{"formula": "ordered In₀.₃₇₅Ga₀.₆₂₅Se₀.₆₂₅S₀.₃₇₅", "sg": "P3m1", "case": "under an applied pressure of 4 GPa", "xc": "r²SCAN+D3(BJ)", "remark": "without LO-TO splitting", "highest Γ-point phonon frequency [cm^-1]": 340}
{"formula": "1T-platinum(IV) selenide", "xc": "r2SCAN", "electronic density of states near the Fermi level (within about 0.4 eV) [states/eV per atom]": 0.184}
{"formula": "Ba₂CuO₃", "sg": "Immm", "case": "under biaxial strain of +1.5% in the (001) plane", "xc": "MACE-MPA-0 (machine-learned potential)", "E_strain [meV atom⁻¹]": 3.110, "mean in-plane stress (negative in compression) [GPa]": 1.840}
{"formula": "Ag₂HgSnS₄", "sg": "I-42m", "xc": "r²SCAN+SOC", "atomic volume [Å³/atom]": 25}
{"formula": "CoAl3", "sg": "Cmcm", "xc": "HSE06", "formation enthalpy [eV atom⁻¹]": -0.1, "experiment": "CoAl3 (phase not stated): formation enthalpy -36.4 kcal/mol (298 K)"}
{"formula": "ordered In₀.₅Ga₀.₅BN₂", "sg": "I-42m", "xc": "PET-OMAD-S (machine-learned potential)", "remark": "without LO-TO splitting", "highest Γ-point phonon frequency [cm^-1]": 902}
{"formula": "Sc3GaN", "sg": "P63/mmc", "xc": "r2SCAN", "remark": "doubtful", "300 K lattice-scattering resistivity in the basal plane [micro-ohm cm]": 112.6, "ρ_ph(300 K) along c [micro-ohm cm]": 63.12, "λ_ep": 0.326, "electronic MFP λ_e (T = 300 K) [nm]": 2.915}
{"formula": "hexagonal MnCoGe", "sg": "P63/mmc", "case": "+2.4% biaxial strain in the (10-10) plane, other dimensions held", "xc": "PBEsol", "min. optical phonon freq. at Γ (imag. as negative) [cm^-1]": 103.0}
{"formula": "CaLaCd₂", "sg": "Fm-3m", "xc": "r2SCAN", "electronic density of states near the Fermi level (within about 0.2 eV) [states/eV per atom]": 0.646, "mean Fermi speed [10⁵ m/s]": 5.140, "polarization-averaged intraband plasma energy [eV]": 4.407, "direction-averaged ρλ [10⁻¹⁶ Ω m²]": 13.98}
{"formula": "ordered Mg₀.₅Cd₀.₅S₀.₅Se₀.₅", "sg": "P3m1", "case": "under an applied pressure of 4 GPa", "xc": "PET-OMat-S (machine-learned potential)", "min. optical phonon freq. at Γ (imag. as negative) [cm^-1]": 49.27, "isotropic average of the lattice thermal conductivity tensor at 300 K [W/(m·K)]": 5.444, "in-plane (⊥ c) lattice thermal conductivity at 300 K [W/(m·K)]": 6.061, "c-axis component of the lattice thermal conductivity tensor at 300 K [W/(m·K)]": 4.208, "direction-averaged lattice contribution to the thermal conductivity at 300 K with every element isotopically pure [W/(m·K)]": 5.562}
{"formula": "FeIr₂", "sg": "P-3m1", "xc": "PBEsol", "atomic volume [Å³/atom]": 13}
{"formula": "MgSc₂CSb", "sg": "P4/mmm", "xc": "BEEF-vdW", "electronic density of states near the Fermi level (within about 0.2 eV) [states/eV per atom]": 0.411}